Task: estimate the HSE06 on r²SCAN geometries result for a Zn atom (bonded to 4 O; 3.59 Å from the defect) at an O vacancy (charge +2; the missing O was bonded to 1 In, 1 Ga and 1 Zn; nearest metals Zn at 2.2 Å, Ga at 3.0 Å, Zn at 3.4 Å, In at 3.4 Å and Zn at 3.4 Å) in a-InGaZnO4 (low density, 5.24 g/cc) (remark: such values missed their lab check; a learned potential made the glass; the structure isn't a minimum in HSE06; includes a lasting rearrangement of the glass; the sign means little, as η is near 1).
Answer: ⁶⁷Zn quadrupole coupling constant (C_Q) -15.7 MHz